DFT results

Compound & Symmetry & System & Method & Remark & Result \\
\hline
trigonal silica (SiO2) & P3121 & α-quartz structure, uniaxial strain perpendicular to the (0001) plane, in-plane lattice parameters fixed & r2SCAN meta-GGA & - & length of the most stretched Si–O bond at 13.5% tensile strain 1.634 angstrom; length of the most stretched Si–O bond at 15% tensile strain 1.641 angstrom; length of the most stretched Si–O bond at 18% tensile strain 1.654 angstrom; length of the most stretched Si–O bond at 21% tensile strain 1.669 angstrom; length of the most stretched Si–O bond at 24% tensile strain 1.684 angstrom; length of the most stretched Si–O bond at 27% tensile strain 1.700 angstrom \\
corundum (alumina) & - & substitutional Cu impurity at the Al site (CuAl), charge +1, spin 1/2, about C1 symmetry, nucleus: O with 3 Al at 1.87 to 1.99 Å and 1 Cu at 1.96 Å, 1.96 Å from the atom with the most spin & HSE06 hybrid DFT & - & ¹⁷O HFC principal value A_ii (lowest in magnitude) -11.7 MHz; ¹⁷O HFC principal value A_ii (second largest in magnitude) -11.9 MHz; largest-magnitude principal value of the ¹⁷O hyperfine tensor -75.1 MHz; core contribution to the ¹⁷O Fermi contact term 16.9 MHz \\
O-site Cl in amorphous Ga-Zn mixed oxide ([Ga]:[Zn] = 1:5) & - & averaged across sites, E_F at the CBM, relative to half the Cl2 and half the O2 energies & HSE06 (relaxed in HSE06) & a learned potential made the glass; not checked against measurements & formation energy in charge state +1 2.04 eV \\
t-phase Hf0.5Zr0.5O2 (space group P42/nmc) with 12.5 cation% La and 12.5 cation% Nb & - & cell and ions relaxed to zero stress, single Hf12Zr12La4Nb4O64 SQS cell & DFT (PBEsol) & not checked against measurements; the tetragonal cell is distorted, and is tetragonal only on average & ε_∞ (mean) 5.46 \\
unsupported (011) nanosheet comprising 6 cationic layers of orthorhombic Pca21-HfO2 & - & polarization along c, 1 F⁻ adsorbed on the positive surface and 1 O replaced by F on the negative surface per 37 Å² cell & r2SCAN+rVV10 & not checked against measurements; the k-mesh can miss a band edge & electron affinity from the bulk CBM at the positive polar surface 3.68 eV; EA (bulk band edge, negative polar face) 1.72 eV \\
cubic calcium fluoride & - & substitutional Ru impurity at the Ca site (RuCa) & HSE06 hybrid DFT & this charge state isn't settled & minimum Ru–F interatomic distance in charge state +4 1.90 angstrom; displacement of Ru from the lattice site in charge state +4 0.02 angstrom; minimum Ru–F interatomic distance in charge state +3 1.98 angstrom; displacement of Ru from the lattice site in charge state +3 0.00 angstrom; minimum Ru–F interatomic distance in charge state +2 2.04 angstrom; displacement of Ru from the lattice site in charge state +2 0.01 angstrom \\
CHCHCHCCH* → CHCHCH* + CHC* on Hf/N-terminated HfN(100) & - & - & harmonic transition-state theory on RPBE//rev-vdW-DF2 & the program warned about an electronic state & log10 of the forward rate constant in s⁻¹ at 200 °C 1.3; log10 of the forward rate constant in s⁻¹ at 300 °C 3.2; log10 of the forward rate constant in s⁻¹ at 400 °C 4.6; log10 of the backward rate constant in site⁻¹ s⁻¹ at 300 °C and unit coverages 7.3 \\
fluorine incorporated in place of oxygen in an amorphous oxide of In, Ga and Zn in the atomic ratio 2:1:2 & - & charge -1, as a fluoride ion, with two electrons trapped near it, with F bonded to Ga at 1.93 Å, Zn at 2.19 Å, Zn at 2.28 Å & r2SCAN meta-GGA & a learned potential made the glass; in a larger cell the conduction band may take its electrons & ω_max of the defect (harmonic, host fixed) 397 cm⁻¹; Bader effective charge of that F -0.81 e \\
the gas-phase dissociative electron attachment e⁻ + Ru(MeCp)H → Ru(MeCp) + H⁻ & - & - & PBE0-D3(BJ)//ωB97X-D3(BJ) & not checked against measurements & thermochemical threshold at 0 K 2.53 eV \\
clean Cu(111) surface & - & reaction Hf(NMe2)4 → C8H23HfN4* + H* (by C-H scission; Hf(NMe2)4 = tetrakis(dimethylamido)hafnium) at a full inhibitor layer of thiophene (bound by thiophene → C4H3S* + ½ H2; 4.7 per nm²), at a gas pressure of 10 Pa, in a 1.48 nm² simulation cell & transition-state theory on r2SCAN+rVV10 & not checked against measurements; a product has no bond to the surface, and might desorb; an unconfirmed saddle; the inhibitors move aside, over an unknown barrier; with estimated vibrations & decadic logarithm of the reverse reaction rate constant, k in s⁻¹, at 250 °C 8.3 \\
the reaction Mo(C6H6)2* → Mo(cyclo[CCHCHCHCHCH])(C6H6)* + H* on Mo(110) precovered with 11.4 H per nm² & - & 1.75 nm² cell & rev-vdW-DF2 & this method missed its lab check on clean surfaces' barriers; the barrier may be too high, as the path starts above the reactants' lowest state; any barrier to entering the layer is left out & E_a,app (from the gas-phase reactant) -0.92 eV \\
amorphous InGaZnO4 cooled from the melt at 3 K/ps & - & In atom (neighbours O at 2.15, 2.16, 2.19, 2.19, 2.26 and 2.35 Å; nearest metal In at 3.30 Å; 4.85 Å from the defect) at an O vacancy (charge +1; the missing O was bonded to 1 In, 1 Ga and 2 Zn; nearest metals In at 1.7 Å, Ga at 2.0 Å, Zn at 2.3 Å, Zn at 2.6 Å and Ga at 3.5 Å) & LAK on r2SCAN geometries & a learned potential made the glass; this form is never the stable one in HSE06 & N_s↑ − N_s↓ in the atom's PAW sphere 0.002 electrons; atomic p spin population (PAW sphere) 0.000 electrons; local d spin magnetization in the PAW sphere 0.000 electrons \\